{"compound": "monoclinic hafnium oxide", "system": "H_i defect, total spin moment of 0 μB in the +1 charge state and 1 μB in the 0 charge state, with a metastable structure in the 0 charge state", "method": "HISS", "remark": "one charge is never the lowest (negative U); from an extrapolated curve; such barriers missed their lab check, and real ones can be far lower", "height of the crossing point above the initial-state minimum in the configuration coordinate diagram, electron capture at q = +1 [eV]": 0.09, "nonradiative electron capture barrier in the Marcus approximation, charge state +1 before capture [eV]": 0.11}